amorphous multicomponent oxide with In, Ga and Zn cations in a mole ratio of 10:1:1, metal with a share of the trapped electrons at an O vacancy holding one H (charge -1; with two electrons trapped on metals) by HSE06 ΔSCF on r²SCAN geometries (remark: not checked against measurements; a learned potential made the glass; most sites may ionize in a larger cell; some sites aren't minima in HSE06; some sites include a lasting rearrangement of the glass; most sites are probably less stable than at charge +1) → scatter (1σ) of the core-level Ga 2p binding-energy shift (over 7 sites where that is Ga) 0.24 eV, scatter (1σ) of the core-level In 3d binding-energy shift (over 33 sites where that is In) 0.28 eV